[r2SCAN+rVV10] ZnC (P-3m1): average Zn Bader charge = 0.01 e, average C Bader charge = -0.01 e
[r2SCAN meta-GGA] CoBa₃ON₂ (P4/mmm): average Ba Bader charge = 1.41 e, average Co Bader charge = 0.43 e, average O Bader charge = -1.48 e, average N Bader charge = -1.59 e
[r2SCAN+U] CrMn₇La₂Ca₆O₂₄ (P-1): average Ca Bader charge = 1.61 e, average La Bader charge = 2.15 e, average Mn Bader charge = 1.98 e, average Cr Bader charge = 1.88 e, average O Bader charge = -1.24 e
[r2SCAN meta-GGA] Mg3ZnIn (C2/m): average Mg Bader charge = 1.36 e, average Zn Bader charge = -2.33 e, average In Bader charge = -1.74 e
[r2SCAN meta-GGA] PtPd₇ (Fm-3m): average Pd Bader charge = 0.03 e, average Pt Bader charge = -0.24 e
[r2SCAN meta-GGA] Al₄Ir₃Fe (P4/mmm): average Fe Bader charge = -1.84 e, average Ir Bader charge = -2.31 e, average Al Bader charge = 2.19 e
[r2SCAN meta-GGA] InTi₂ZrC (P4/mmm): average Zr Bader charge = 1.40 e, average Ti Bader charge = 1.25 e, average In Bader charge = -1.53 e, average C Bader charge = -2.36 e
[r2SCAN meta-GGA] VTaC₂ (R-3m): average Ta Bader charge = 2.05 e, average V Bader charge = 1.59 e, average C Bader charge = -1.82 e
[r2SCAN meta-GGA] CrRh6Ir (P4/mmm): average Cr Bader charge = 1.01 e, average Rh Bader charge = -0.14 e, average Ir Bader charge = -0.16 e
[r2SCAN meta-GGA] GaTi₄GeN₂ (P-6m2): average Ti Bader charge = 1.47 e, average Ga Bader charge = -1.00 e, average Ge Bader charge = -1.09 e, average N Bader charge = -1.90 e
[r2SCAN meta-GGA] PtRh₆W₅ (Immm): average W Bader charge = 0.79 e, average Rh Bader charge = -0.54 e, average Pt Bader charge = -0.71 e
[r2SCAN meta-GGA] UAg₂Na₂S₄ (C2/m): average Na Bader charge = 0.87 e, average Ag Bader charge = 0.30 e, average U Bader charge = 2.07 e, average S Bader charge = -1.11 e
[r2SCAN meta-GGA] CuNi₃FeLa (P-6m2): average La Bader charge = 1.44 e, average Fe Bader charge = 0.14 e, average Ni Bader charge = -0.43 e, average Cu Bader charge = -0.29 e
[r2SCAN+rVV10] Bi₂CaTe₄ (R-3m): average Ca Bader charge = 1.45 e, average Bi Bader charge = 0.83 e, average Te Bader charge = -0.78 e
[r2SCAN+rVV10] WZnO₄ (C2/c): average Zn Bader charge = 1.43 e, average W Bader charge = 3.08 e, average O Bader charge = -1.13 e
[r2SCAN meta-GGA] NH₄RbBr₂ (I4₁/amd): average Rb Bader charge = 0.85 e, average N Bader charge = -1.13 e, average H Bader charge = 0.48 e, average Br Bader charge = -0.82 e
[r2SCAN+rVV10] NaH₂ICl₈ (C2/m): average Na Bader charge = 0.88 e, average H Bader charge = 0.36 e, average I Bader charge = 1.80 e, average Cl Bader charge = -0.42 e
[r2SCAN meta-GGA] AlPtNi₂ (I-4m2): average Ni Bader charge = -0.15 e, average Pt Bader charge = -1.79 e, average Al Bader charge = 2.09 e
[r2SCAN meta-GGA] Li2Mg2US6 (C2/m): average Li Bader charge = 0.91 e, average Mg Bader charge = 1.71 e, average U Bader charge = 2.20 e, average S Bader charge = -1.24 e
[r2SCAN meta-GGA] Pd₂EuSb₂ (P4/nmm): average Eu Bader charge = 1.42 e, average Pd Bader charge = -0.67 e, average Sb Bader charge = -0.04 e
[r2SCAN+U] Fe₄Ac₂Ba₂O₁₁ (Cmmm): average Ba Bader charge = 1.57 e, average Fe Bader charge = 1.82 e, average Ac Bader charge = 2.27 e, average O Bader charge = -1.36 e
[r2SCAN meta-GGA] Au₆Pd₅Zr (Immm): average Zr Bader charge = 1.92 e, average Pd Bader charge = -0.06 e, average Au Bader charge = -0.27 e
[r2SCAN meta-GGA] CuPtMg₂ (Pmmm): average Mg Bader charge = 1.59 e, average Pt Bader charge = -1.94 e, average Cu Bader charge = -1.25 e
[r2SCAN meta-GGA] RuMnLaAs₂ (I-4m2): average La Bader charge = 1.52 e, average Mn Bader charge = 0.77 e, average Ru Bader charge = -0.39 e, average As Bader charge = -0.95 e